Computed values

CoGa2Mg [#139], (110) facet by r2SCAN -> work function φ 3.84 eV
PdY2 [#140], (101) facet by r2SCAN -> work function φ 3.04 eV
IMn2Pd9 [#115], (001) facet by r2SCAN -> work function φ 4.50 eV
Mg2Pt9W [#123], (113) facet by r2SCAN -> work function φ 5.06 eV
C2ScV2 [#166], (01-15) facet by r2SCAN -> work function φ 4.11 eV
Au2C4N2Si2Ti9 [#166], (0001) facet by r2SCAN -> work function φ 3.74 eV
Hf8N [#58], (011) facet by r2SCAN -> work function φ 3.62 eV
AuCo2PtTa3 [#65], (100) facet by r2SCAN -> work function φ 4.78 eV
Pd9Sc2Ta [#123], (113) facet by r2SCAN -> work function φ 4.64 eV
C6Ge2Mo2Zr5 [#194], (0001) facet by r2SCAN -> work function φ 5.61 eV
BaS4Th2 [#63], (001) facet by r2SCAN -> work function φ 3.01 eV
Ga6La [#12], (201) facet by r2SCAN -> work function φ 3.98 eV
Hf2Ir2Y [#139], (001) facet by r2SCAN -> work function φ 3.43 eV
AgBaCu4 [#65], (010) facet by r2SCAN -> work function φ 2.58 eV
YHfOs4 [P63mc], (10-10) surface by r2SCAN -> work function φ 3.58 eV
MgPt4P [P4/mmm], (001) surface by r2SCAN -> work function φ 4.70 eV